| crystal | space group | system | method | remark | IP [eV] |
|---|---|---|---|---|---|
| strontium metasilicate | Pna2_1 | (010) face, t_film = 11.3 Å | r2SCAN | - | 5.7 |
| In2Ga2SSe3 | Pm | two-dimensional crystal, 2-layer-thick film | r2SCAN | doubtful | 6.0 |
| LiLaAg2P2 | - | (10-10) thin film, thickness: approx. 15 Å, indexing: ordered cell, substitution: Au for outermost Ag | HSE06 | - | 3.8 |
| AgInSTe | Cc | (010) surface, 4.3 Å film | HSE06 | - | 6.2 |
| Li6NCl3 | P-3m1 | (11-20) face, t_film = 5.4 Å | r2SCAN | - | 3.3 |
| ScSe2 | - | neutral Se vacancy (4-fold site) in a sheet, 36-atom cell | LDA | - | 6.1 |
| Ba2AuO2I | R-3m | (11-20) face, t_film = 10.8 Å | rev-vdW-DF2 | - | 4.1 |
| Na5BrI4 | I4/mmm | (110) face, t_film = 12.7 Å | LDA | - | 6.3 |
| HfAuN | R-3m | (10-11) face, t_film = 12.1 Å | PBEsol | doubtful: the cells may differ in a second way, such as a distortion that only some of them made, so their differences needn't come from the stated change | 4.8 |
| TlCdBr3 | Pnma | (001) surface, 22.8 Å film | HSE06 | - | 6.8 |
| CuC2NH2Br | - | two-dimensional crystal | r2SCAN | - | 4.6 |
| hexagonal gadolinium oxide | P-3m1 | (0001) face, t_film = 11.7 Å | PBEsol | - | 5.9 |
| PbSnSSe | R-3m | (10-10) face, t_film = 4.8 Å | WC | doubtful: a label or description may not fit the structure that was computed | 4.8 |
| GdSeO3Cl | Pnma | (010) face, t_film = 10.5 Å | r2SCAN | - | 7.4 |
| Pb3Zn2S2Te3 | Cm | (010) face, t_film = 4.1 Å | HISS+SOC | - | 5.6 |
| HfSSe | - | two-dimensional crystal | MS2 | - | 6.1 |
| strontium peroxide | Immm | (001) face, t_film = 9.7 Å | HISS | - | 5.0 |
| HfPt2S6 | R-3 | two-dimensional crystal, 2-layer-thick film | optB88-vdW | - | 6.3 |
| In4S3Se3 | C2 | (100) surface, 9.8 Å film | TM | - | 5.9 |
| InGaAl3Sb5 | R3m | (11-20) surface, 4.4 Å film | HISS | - | 5.6 |
| Pb5SSe2Te2 | I4mm | (010) surface, 9.3 Å film | r2SCAN | - | 4.6 |
| germanium ditelluride | - | (001) thin film, thickness ~12 Å, Se replacing the outermost Te atoms | r2SCAN | - | 5.5 |
| RaAgPoF | P4/nmm | (101) face, t_film = 8.4 Å | HSE06 | - | 2.9 |
| VSe2 | R3m | sheet, 3 layers | r2SCAN+D3(BJ) | doubtful | 5.5 |
| Ga2BAs2Sb | Imm2 | (100) face, t_film = 7.8 Å | PBEsol | - | 5.1 |
| Pd3Zn2O8 | C2/m | (100) face, t_film = 9.4 Å | rMS-RPBEl | - | 6.5 |
| HfTi2SiO8 | Cmm2 | (100) surface, 9.6 Å film | HISS+SOC | - | 9.1 |
| Cs2In2As2O | C2/m | (010) surface, 10.8 Å film | HSE06 | - | 4.1 |
| KLiPdCl6 | P312 | (11-20) face, t_film = 6.3 Å | r2SCAN | - | 7.4 |
| RbBa2TaO5 | Immm | (100) face, t_film = 4.0 Å | PBEsol | - | 3.7 |
| AgPS | Pnma | (100) surface, 17.7 Å film | MS-B86bl | - | 4.5 |
| distrontium cerate | Pbam | (010) face, t_film = 10.3 Å | PBEsol | - | 4.3 |